DFT results

[HSE06] zinc-blende SiGe, V_Si center, ordered alloy, lowest-energy configuration for each charge state (remark: the spin is unsure; not checked against measurements): lowest principal value of the elastic dipole (positive if it expands the crystal) (charge 0) = -15.3 eV, middle principal value of the elastic dipole (positive if it expands the crystal) (charge 0) = -15.3 eV, highest principal value of the elastic dipole (positive if it expands the crystal) (charge 0) = 1.9 eV
[rev-vdW-DF2//r2SCAN+rVV10] H-covered Si(001)-2×1, with one Sn atom just under the site, reaction H* + H* → H2(g) (recombinative desorption) at the two atoms of one dimer (Si-H and Si-H), 2.36 nm² cell (remark: not checked against measurements): reaction energy (to the separated products) = 1.88 eV, reaction energy (to the adsorbed products, before desorption) = 1.82 eV, desorption energy of the gaseous product = 0.07 eV
[CCSD(T)//ωB97X-D3(BJ)] gas-phase ion-pair formation e⁻ + nBuNH2 → CH3CH2CH2CH2NH⁺ (rearranged) + H⁻ + e⁻, parent molecule: butylamine (remark: not checked against measurements): thermochemical threshold energy at 0 K = 8.68 eV
[r2SCAN on HSE06 geometries] 4H-carborundum [P63mc, No. 186], V_Si-Cl_C pair, polytype: 4H, defect charge: +2, total spin: 3/2, Si site: hexagonal, C site: quasi-cubic, approx. defect point group: Cs (remark: a state with opposed spins is lower; the ground state is unsure): net spin on all the C atoms = 2.81 electrons, net spin on all the Cl atoms = 0.06 electrons, net spin on all the Si atoms = 0.13 electrons
[optB88-vdW//rev-vdW-DF2] splitting of chemisorbed SiClI into adsorbed SiCl and an iodine adatom on Si-terminated MoSi2(112) with the tetragonal structure (remark: not checked against measurements; the surface itself rearranges): reaction energy (each species adsorbed separately) = -0.19 eV
[ωB97X-D3(BJ)] gaseous MoBr⁻, septet, anion of: molybdenum monobromide: Mo-Br distance = 2.634 Å
[r2SCAN ΔSCF on r2SCAN+rVV10 geometries] hydroxylated wurtzite ZnO(10-10), with 3.0 terminal OH, 3.0 bridging OH and 3.0 H2O per nm², surface Zn atom (bonded to 4 O; 1.6 Å below the surface's top heavy atom; one of 8 alike) (remark: its calibration, in a metal, may not carry over): core-level Zn 2p3/2 binding energy (from the vacuum level, calibrated to one measured line) = 1026.02 eV
[PBE0-D3(BJ)/SMD//B3LYP-D4] HCl-mediated Si–N bond cleavage in the SiF3-NHSiH3 cluster model of SiN_x in water, 3 more waters included explicitly, 1 mol dm⁻³ etchant with its components already associated, proceeds associatively (remark: this method missed its lab check; the change with temperature is unreliable; ωB97M-V's Si-N barriers are far below those from measured etch rates): log10 of the Eyring rate per bond in s⁻¹ (80 °C, 1 mol/L of preassociated etchant) = 3.8
[HSE06 band edges on the r2SCAN+rVV10 line-up] short-circuited Mo(110)/Hf0.5Zr0.5O2(001)/Mo(110) capacitor with a polar Pca2_1 film, 8-cation-layer monodomain film, cation-ordered, biaxially strained by -1%, sharp interfaces, bcc Mo electrodes strained to the film lattice, P referenced to cubic fluorite (remark: this method missed its lab check): electron barrier (interface that the polarization points away from) = 2.34 eV, electron barrier (interface that the polarization points toward) = 2.33 eV, hole barrier (interface that the polarization points away from) = 3.45 eV, hole barrier (interface that the polarization points toward) = 3.46 eV
[PBEsol + Boltzmann transport with a constant mean free path] Chevrel-phase Mo3Te4, DFT-r2SCAN optimised crystal structure (remark: the same calculation in r2SCAN missed its lab check; the mean Hall coefficient's sign depends on the scattering that is assumed): ordinary weak-field Hall coefficient at 295 K (negative if electron-like) (field along a) = -33.0 ×10⁻¹⁰ m³/C, ordinary weak-field Hall coefficient at 295 K (negative if electron-like) (field along c) = 56.3 ×10⁻¹⁰ m³/C, ordinary weak-field Hall coefficient at 295 K (negative if electron-like) (averaged over directions) = -3.23 ×10⁻¹⁰ m³/C
[B2GP-PLYP-D3(BJ)//ωB97X-D3(BJ)] the gas-phase dissociative ionization e⁻ + Cr(acac)2 → Cr(acac)⁺ + acac + 2 e⁻, acac: acetylacetonato (remark: not checked against measurements): thermochemical threshold energy at 0 K = 11.11 eV
[PBEsol] germanium-doped ZrO2, antipolar orthorhombic phase (Pbca), dopant concentration 6.25% of cation sites, 0 GPa, Zr30Ge2O64 quasirandom supercell, single configuration (remark: not checked against measurements): shortest edge of the pseudocubic cell = 5.016 Å, middle edge of the pseudocubic cell = 5.057 Å, longest edge of the pseudocubic cell = 5.218 Å
[HSE06 on r2SCAN+rVV10 geometries] layered hexagonal (held flat) AlN with B on 4.17% of the cation sites, stress-free, one quasi-random Al46B2N48 cell (remark: not checked against measurements): energy relative to the wurtzite phase = 255.1 meV per formula unit
[PBEsol on r2SCAN+rVV10 geometries] a free-standing (-101) film of 3 cation layers cut from monoclinic (P21/c) Hf0.5Zr0.5O2, Hf and Zr in alternate planes, bare (remark: not checked against measurements; the film left that phase as it relaxed, and what it became depends on the search): excess energy per surface area (mean of both faces, relative to the crystal) = 1.247 J/m², energy relative to the bulk monoclinic (P21/c) phase = 908.7 meV per cation, magnitude of the difference between its faces' vacuum levels = 0.01 eV
[HSE06 on r2SCAN+rVV10 geometries] antipolar Pbca ZrO2 co-doped with 3.12% Ga on the cation sublattice and 1.56% F on the anion sublattice, 0 GPa, Zr31GaO63F quasirandom supercell, single configuration (remark: not checked against measurements): energy relative to the polar Pca21 phase = -0.2 meV per formula unit
[DD-PBE0] F-for-O substitution in amorphous In-Ga oxide with 1 In to every 1 Ga, O site, first coordination shell in the undefected structure: 2 Ga (1.84, 1.85 Å) + 1 In (2.18 Å) (remark: a learned potential made the glass; not checked against measurements; one site in one model): transition level below conduction band (+1/-1) = -0.54 eV
[PBEsol] β-Si3N4(0001) with 6.0 NH2/nm² and 6.0 NH/nm², band of the antisymmetric C-H stretch of CH3 bonded to Si (2 modes per cell) at the reacting site after the step N-H* + SiMe2(NMe2)2 → N-SiMe(NMe2)2* + CH4, computational cell 1.5 nm² in area (remark: not checked against measurements; the product may have lower forms): infrared intensity (per cell, field normal to the surface) = 4.1 km/mol
[LAK with a full core hole on r2SCAN geometries] a-InGaZnO4 at a low density of 4.75 g/cm³, mean spectrum of 8 random O atoms, melt-quench model no. 4, without defects, 1 eV smearing, energy calibration from the experimental ZnO peak position (remark: not checked against measurements; a learned potential made the glass): peak cross-section of the O K-edge absorption (the only peak) = 0.92 Mb
[r2SCAN with spin–orbit coupling + Boltzmann transport with a constant relaxation time] ThCr2Si2-type LaPd2As2, DFT-r2SCAN optimised crystal structure (remark: the same calculation in r2SCAN missed its lab check on Hall coefficients for a constant mean free path): ordinary weak-field Hall coefficient at 295 K (negative if electron-like) (field along a) = 1.90 ×10⁻¹⁰ m³/C, ordinary weak-field Hall coefficient at 295 K (negative if electron-like) (field along c) = 0.680 ×10⁻¹⁰ m³/C, ordinary weak-field Hall coefficient at 295 K (negative if electron-like) (averaged over directions) = 1.49 ×10⁻¹⁰ m³/C
[r2SCAN+rVV10] ZrO2(-111) (monoclinic, clean surface), surface O atom (bonded to 2 Zr, and to Si of the adsorbate; 0.2 Å above the adsorbate-free surface's top heavy atom) beside reacted SiCl4 (split into Cl3Si (on O and Zr) and Cl (on Zr)), surface coverage 0.75 nm⁻² (remark: other products may be lower): shortest bond length O-Zr = 2.22 Å, longest bond length O-Zr = 2.30 Å, bond length O-Si (to the adsorbate) = 1.59 Å
[HSE06 ΔSCF on r2SCAN geometries] amorphous InGaO_x (In/Ga = 3/1), In atom (neighbours O at 2.03, 2.11, 2.15 and 2.27 Å; H at 1.83 Å; nearest metal Ga at 3.04 Å; 1.83 Å from the defect) at interstitial H (charge -1; as H on metal; nearest metals In at 1.8 Å, In at 2.0 Å, Ga at 2.4 Å, In at 2.9 Å and In at 3.5 Å) (remark: not checked against measurements; a learned potential made the glass; usually not the lowest form at this charge; includes a lasting rearrangement of the glass; without the cell's charged background, about 0.2 eV higher per unit of positive charge): core-level In 3d binding-energy shift (relative to its element's mean in the defect-free film) = 0.12 eV
[HISS] zinc-blende GaP [F-43m], Au on Ga's site, net spin 3 μB at charge +1 and 2 μB at charge 0 (remark: the spin is unsure; such values missed their lab check): emission width at 0 K (electron capture at charge +1) = 0.14 eV
[r2SCAN+rVV10] amorphous SiC:H dielectric whose H atomic fraction is 42% (represented by Si40C44H60), reaction Si-Si + H2 → Si-H + H-Si of one molecule with one Si-Si bond, at one 2.49 Å bond picked for a low product, with the attacked Si bonded to 3 C and 1 Si, and the leaving Si to 1 H, 2 C and 1 Si at angles of 96°, 107° and 119° to the bond, before the molecule comes (remark: the glass is a bond-switching model): Bader charge of the attacked Si = 1.84 e, Bader charge of the leaving Si = 2.13 e
[scalar-relativistic r2SCAN] isolated neutral Cr–Zr diatomic system, screened-to-unscreened ratio of the internuclear potential, for the lowest state found (remark: not checked against measurements): screening function (0.6 Å apart) = 0.0392, screening function (0.7 Å apart) = 0.0266, screening function (0.8 Å apart) = 0.0173
[RPBE on r2SCAN geometries] ruthenium metal [P63/mmc, No. 194], interstitial hydrogen atom at an I₁-type stacking fault on (0001) (remark: not checked against measurements): segregation energy (on the lowest site in the fault, negative if bound) = -0.077 eV
[r2SCAN] amorphous In-Ga-Zn oxide (In:Ga:Zn = 3:1:1), O atom (bonded to 4 In; 3.37 Å from the defect) at an O vacancy (charge +2; the missing O was bonded to 4 In; nearest metals In at 2.4 Å, Ga at 2.4 Å, In at 2.6 Å, In at 2.7 Å and In at 2.7 Å) (remark: not checked against measurements; a learned potential made the glass; the structure isn't a minimum in HSE06; without the cell's charged background, about 0.2 eV higher per unit of positive charge; with the core hole its sign may differ): initial-state O 1s binding-energy shift (relative to its element's mean in the defect-free film) = -0.32 eV, initial-state O 1s binding-energy shift (relative to the same atom without the defect) = 0.17 eV
[r2SCAN+rVV10] clean W(110) surface, B atom (in BH2; bonded to 2 H, and to 4 W of the surface) of reacted B2H6 (split into BH3 (on W), BH2 (on W) and H (on W)), surface coverage 0.88 nm⁻² (remark: other products may be lower): shortest bond length B-H = 1.20 Å, longest bond length B-H = 1.31 Å, shortest bond length B-W (to the surface) = 2.20 Å, longest bond length B-W (to the surface) = 2.80 Å, height above the adsorbate-free surface's top heavy atom = 1.6 Å
[r2SCAN+rVV10] a rearranged form of amorphous Al2O3 with OH, after adsorbing 7.2 HF per nm², 1.11 nm² cell (remark: a rebuilt layer, which a real surface needn't reach; from a provisional projection; one patch of a glass that a learned potential made): mean ICOHP of the intact back bonds to O before the modification (surface Al bonded to 1 F of the added atoms) = -5.75 eV, mean ICOHP of the intact back bonds to O after the modification (surface Al bonded to 1 F of the added atoms) = -5.90 eV
[r2SCAN] amorphous In-Ga-Zn oxide (In:Ga:Zn = 3:1:2), O atom (bonded to 1 In, 1 Ga and 1 Zn; 2.90 Å from the defect) at an O vacancy holding one H (charge -1; as H on metal; the missing O was bonded to 3 In; nearest metals In at 1.5 Å, In at 2.2 Å, Ga at 2.5 Å, In at 2.7 Å and In at 3.5 Å) (remark: not checked against measurements; a learned potential made the glass; it may ionize in a larger cell; metals trap two of the electrons, and in HSE06 such forms are almost never as stable as charge +1; includes a lasting rearrangement of the glass; without the cell's charged background, about 0.2 eV higher per unit of positive charge; with the core hole its sign may differ): initial-state O 1s binding-energy shift (relative to its element's mean in the defect-free film) = -0.35 eV, initial-state O 1s binding-energy shift (relative to the same atom without the defect) = -0.01 eV
[HSE06] bixbyite In2O3 [Ia-3], Al on In's site next to interstitial H, in its lowest form at each charge (remark: not checked against measurements): change in formation energy at a hydrostatic volume change of -1.5% (charge +1, Fermi level at the valence band top) = -133 meV, change in formation energy at a hydrostatic volume change of +1.5% (charge +1, Fermi level at the valence band top) = 124 meV, change in formation energy at -2% biaxial strain in the (001) plane in the most favourable orientation (charge +1, Fermi level at the valence band top) = -212 meV, change in formation energy at +2% biaxial strain in the (001) plane in the most favourable orientation (charge +1, Fermi level at the valence band top) = 157 meV, change in formation energy at -1% strain under uniaxial stress along [110] in the most favourable orientation (charge +1, Fermi level at the valence band top) = -48 meV, change in formation energy at +1% strain under uniaxial stress along [110] in the most favourable orientation (charge +1, Fermi level at the valence band top) = 16 meV
[B2GP-PLYP-D3(BJ)//ωB97X-D3(BJ)] gas-phase ion-pair formation e⁻ + InMe2(CH2SiMe3) → InMe2⁺ + CH2SiMe3⁻ + e⁻ (remark: not checked against measurements): thermochemical threshold energy at 0 K = 7.78 eV
[PBEsol] the Ru vacancy on Al-terminated Os2Al3-type Ru2Al3(101), ideal cut, lowest-energy termination (remark: not checked against measurements; its lowest form is Al vacancy plus Al on Ru's site; this ideal face wouldn't be stable in equilibrium; uses lower magnetic states in which it wasn't relaxed): effective formation energy (against the bulk, stoichiometric crystal at 300 °C) = 1.06 eV